{"formula": "galena (PbS)", "sg": "Fm-3m", "case": "(110) surface, 12.5 Å film", "xc": "DFT (r2SCAN)", "calculated band gap [eV]": 1.32, "experiment": "bulk PbS (cubic, Fm-3m): band gap = 0.41 eV (298 K)"}
{"formula": "Cs3NbAl2C3", "sg": "#189", "xc": "DFT-PBE", "formation energy [eV/atom]": 0.51}